DFT results

crystal, system, functional, remark, zirconium-91 principal hyperfine coupling (smallest in magnitude) [MHz], ⁹¹Zr principal hyperfine coupling constant of intermediate magnitude [MHz], largest-magnitude principal value of the ⁹¹Zr hyperfine tensor [MHz]
monoclinic zirconium dioxide, "N–Cl complex (N_O–Cl_O), charge -1, spin 1/2, on the O site with 4 Zr at a mean 2.21 Å and the O site with 3 Zr at a mean 2.09 Å, about C1 symmetry, nucleus: Zr with 7 O at 2.06 to 2.30 Å, 5.56 Å from the atom with the most spin", DFT-HSE06, "hardly checked against measurements for such a metal; much of the isotropic part may be the PAW potential's error; the isotropic part is numerically unsure by about 3 MHz; the orbital term is left out, and may be large; the isotropic part lacks core polarization", -4.71, -5.49, -5.82